Computed values

Calculations on a gain peak (mostly the twist of CH2 bonded to two C; the higher in wavenumber of 2 such) in the infrared difference spectrum (after less before, reacting groups only, field normal to the surface, 20 cm-1 line width) of the step O-H* + Ir(EtCp)(cod) → O-Ir(cod)* + EtCpH (cod = 1,5-cyclooctadiene) on α-cristobalite SiO2(101) with 4.9 single silanols per nm² (1.6 nm² cell) with r2SCAN+rVV10 (remark: not checked against measurements; the product may have lower forms) yield an infrared intensity gained (per cell, as that of one line of the same height) of 2.3 km/mol.
With RPBE ΔSCF on r2SCAN+rVV10 geometries, we obtain for a C atom (in C16H41HfN4, which has no bond to the surface; bonded to 2 H, N and C; C-N 1.50 Å, C-C 1.52 Å; one of 3 alike) of reacted Hf(NEt2)4 (turned into C16H41HfN4 (with H from the slab, with no bond to the surface)) on Ru(0001), with a full layer of H in fcc hollows (coverage 0.63 per nm²) (remark: not checked against measurements; other products may be lower; the hole is probably overscreened in this small cell) a core-level C 1s binding-energy shift (relative to C bonded to 2 H, N and C in gaseous Hf(NEt2)4, a mean over 8 such atoms, after adding the adsorbate-free surface's work function) of 1.22 eV.
With r2SCAN, we obtain for gold incorporated on the aluminum sublattice in Al7 B1 N8 (Cm) (ordered compound, not a random alloy, Wyckoff site 4b, 4 × N at d_avg = 1.90 Å) a Bader charge of the Au atom (defect charge +2) of 0.88 e, a Bader charge of the Au atom (defect charge +1) of 0.70 e, a Bader charge of the Au atom (defect charge 0) of 0.55 e, a Bader charge of the Au atom (defect charge -1) of 0.20 e and a Bader charge of the Au atom (defect charge -2) of -0.13 e.
Calculations on germanium incorporated on the aluminum sublattice complexed with lithium incorporated on the aluminum sublattice in aluminium nitride (AlN) (charge 0, spin 1/2, about Cs symmetry, nucleus: Ge with 4 N at 1.82 to 1.89 Å, part of the defect, 4.93 Å from the atom with the most spin) with HSE06 yield a quadrupole coupling eQVzz/h of ⁷³Ge of 22.1 MHz, a field-gradient asymmetry η of 0.27, a net spin on the atom (in its Voronoi cell) of 0.001 electrons and a net p spin on the atom (in its PAW sphere) of 0.001 electrons.